First-principles data

Within rMS-RPBEl, YAu₄ in C2/m, monoclinic (remark: doubtful: it includes the strain energy of another functional's geometry) is found to have a formation enthalpy of -0.62 eV per atom.
Within HSE06, Ga substituting for Pb (next to 3 S and 3 Te) in Pb7S2Te5 in P-1 (1 in 14) (remark: doubtful: the cells may differ in a second way, such as a distortion that only some of them made, so their differences needn't come from the stated change) is found to have a substitution energy E_sub of 0.99 eV.
Within HSE06, a tin-on-aluminum substitution in sodalite-type Sr₄Al₆O₁₂S (substituted fraction x = 1/12) (remark: doubtful: it includes the strain energy of another functional's geometry) is found to have a substitution energy E_sub of 6.48 eV.
Neutral antisite tungsten on the molybdenum sublattice (next to 8 W) in Nb₂W₄Mo₃ in P3̄m1, trigonal (36-atom supercell, referenced to the pure elements) was studied in SOGGA (remark: doubtful: it includes the strain energy of another functional's geometry), where its formation enthalpy equals -0.07 eV.
a (100)-oriented CaFePN surface in P4/nmm, tetragonal (film 5.4 angstroms in thickness) was studied in HSE06 (remark: doubtful: it includes the strain energy of another functional's geometry), where its E_surf equals 1.20 J m⁻².
a (010)-oriented Ta₅Mo₃ surface in C2/m, monoclinic (film 6.4 angstroms in thickness) was studied in HISS (remark: doubtful: it includes the strain energy of another functional's geometry), where its E_surf equals 3.56 J m⁻².
VPd₆CuAu in Cm, monoclinic was studied in PBEsol, where its magnetic moment equals 0.06 μB/atom.
Pt3In in I4/mmm was studied in PBEsol, where its formation enthalpy equals -0.30 eV per atom.